Simulation summary

Calculations on orthorhombic Ba2Ta2TeO10 (space group Pbca, No. 61) with DFT (r2SCAN) yield a rate of change of the band gap with pressure of 36.7 meV/GPa, a computed band gap volume deformation potential of -3.04 eV, a computed volume deformation potential of the minimum direct band gap of -3.17 eV and a hydrostatic bulk modulus of 82.9 GPa. Calculations on the 119Sn Mössbauer spectrum of Ca5Sn4 (space group C2/m) with DFT (r2SCAN) yield a site-averaged isomer shift δ_IS (CaSnO3 or SnO2 reference) of 1.94 mm/s. With DFT (r2SCAN), we obtain for hexagonal Yb2Mn12P7 (space group P-6, No. 174) (remark: metallic, and in good metals electrons carry most of the heat) a Pugh's ratio B/G of 1.10, a compressional wave velocity of 5.11 km/s, a S-wave velocity V_S of 3.28 km/s, a mean acoustic wave velocity of 3.60 km/s, a Θ_D of 443 K and a κ_min of 1.1 W/(m·K). With DFT (r2SCAN), we obtain for orthorhombic Ni14RhCu (space group Amm2, No. 38) a magnetic moment on the rhodium atom of 0.68 Bohr magnetons and a magnetic moment on the copper atom of 0.04 Bohr magnetons. With DFT (r2SCAN), we obtain for orthorhombic La3ScIn2 (space group Cmmm, No. 65) a largest sphere-integrated spin magnetic moment of 0.30 Bohr magnetons. With DFT (r2SCAN), we obtain for cubic Cr4RuIr (space group F-43m, No. 216) a net spin moment of 0.00 Bohr magnetons per atom. With DFT (r2SCAN), we obtain for LaCr2C2 (space group I4/mmm) a hyperbolic spectral bandwidth Δ(ħω) of 0.00 eV and a mean ε2 over 800–2500 nm (interband only, no Drude term) of 35. With DFT (r2SCAN), we obtain for Sc4Ag3Al (space group R-3m) an imaginary part of the dielectric constant due to interband transitions at 0.5 eV of 43, an imaginary part of the dielectric constant due to interband transitions at 0.75 eV of 15, an imaginary part of the dielectric constant due to interband transitions at 1 eV of 12, an imaginary part of the dielectric constant due to interband transitions at 1.25 eV of 12, an imaginary part of the dielectric constant due to interband transitions at 1.5 eV of 13 and an imaginary part of the dielectric constant due to interband transitions at 2 eV of 12. With DFT (r2SCAN), we obtain for LaMgPtAl (space group Amm2) a hyperbolic spectral bandwidth Δ(ħω) of 0.00 eV and a mean ε2 over 800–2500 nm (interband only, no Drude term) of 32. Calculations on triclinic C8H18O12U (space group P-1, No. 2) with r2SCAN+rVV10 shifted to the HSE06 gap yield a refractive index in the long-wavelength limit of 1.59, an electronic dielectric constant of 2.52, a real refractive index (589 nm) of 1.60, an optical birefringence (λ → ∞) of 0.078, a birefringence Δn at 589 nm of 0.081 and an Abbe number (ν_d) of 54. Calculations on monoclinic CsKMgBr4 (space group P2_1/m, No. 11) with r2SCAN+rVV10 yield an electron DOS effective mass of 0.36 mₑ, a 300 K effective density of conduction-band states N_C of 5.5e+18 cm⁻³, a ΔE to next CB of 1.56 eV, a hole effective mass of 1.5 mₑ, a hole DOS effective mass of 5.1 mₑ and a valence band effective density of states N_v at 300 K of 2.9e+20 cm⁻³. With r2SCAN+U, we obtain for Cu3MnO6 (space group P21/c) a net spin moment of 0.00 Bohr magnetons per atom.